First-principles data

| Crystal | System | Method | Density of states within about 0.2 eV of the Fermi energy [states/eV per atom] |
|---|---|---|---|
| MgCa$_{4}$Sr | film, in (110) orientation,, ca. 8 Å thick, in the ordered crystal's own setting, outermost Ca sites occupied by Ba | r2SCAN | 1.443 |